Calculated properties

YSc3O6 (Ia-3), Mn on Sc's site by hybrid DFT (HSE06) -> emission width at 300 K (electron capture at charge 0) 0.84 eV
hexagonal perovskite BaNiO3, point defect Y(Ba) by r2SCAN with HSE06 band edges (remark: further charges may be stable) -> emission width at 300 K (hole capture at charge 0) 0.57 eV
CsTmZnTe3 (Cmcm), vanadium incorporated on the zinc sublattice by r2SCAN+rVV10 with HSE06 band edges -> emission width at 300 K (electron capture at charge +1) 0.32 eV
Li7TaO6 (R3), point defect O(i) by r2SCAN with HSE06 band edges -> emission width at 300 K (hole capture at charge -1) 0.84 eV
3R-CuAlO2, point defect Cu(Al) by r2SCAN with HSE06 band edges (remark: further charges may be stable) -> emission width at 300 K (electron capture at charge 0) 0.40 eV
Sr3Sc2O6 (I4/mmm), Cl on O's site, site 4e at 0 0 0.3 by r2SCAN with HSE06 band edges (remark: further charges may be stable) -> emission width at 300 K (hole capture at charge 0) 0.62 eV
Li2ScIO6 (R3), point defect Vac(Li), 3a (0, 0, 0.49) by r2SCAN with HSE06 band edges (remark: further charges may be stable) -> emission width at 300 K (electron capture at charge 0) 0.71 eV
Mg3HgTe4 (P-43m), Ni on Mg's site by r2SCAN+rVV10 with HSE06 band edges -> emission width at 300 K (hole capture at charge -1) 0.26 eV
orthorhombic PbO, point defect Vac(O) by r2SCAN+rVV10 with HSE06 band edges (remark: further charges may be stable) -> emission width at 300 K (hole capture at charge 0) 0.39 eV
Ga4SiO8 (C2/m), point defect Al(Si) by r2SCAN with HSE06 band edges (remark: further charges may be stable) -> emission width at 300 K (electron capture at charge 0) 0.75 eV
CaMg3SiN4 (I41/a), point defect Vac(Ca) by r2SCAN with HSE06 band edges (remark: further charges may be stable) -> emission width at 300 K (electron capture at charge -1) 0.49 eV
LiCuO (I4/mmm), point defect Cu(i) by r2SCAN with HSE06 band edges -> emission width at 300 K (hole capture at charge 0) 0.28 eV
MgCN2 (P63/mmc), point defect Al(Mg) by r2SCAN with HSE06 band edges (remark: further charges may be stable) -> emission width at 300 K (hole capture at charge 0) 1.13 eV
CaAlO(BO3) (Ccc2), point defect Al(B) by r2SCAN with HSE06 band edges -> emission width at 300 K (electron capture at charge +1) 0.79 eV
olivine-type Mg2SnS4, point defect Sb(Sn) by r2SCAN with HSE06 band edges -> emission width at 300 K (hole capture at charge 0) 0.47 eV
cubic perovskite BaZrO3, point defect Al(Zr) by r2SCAN with HSE06 band edges (remark: further charges may be stable) -> emission width at 300 K (electron capture at charge 0) 0.66 eV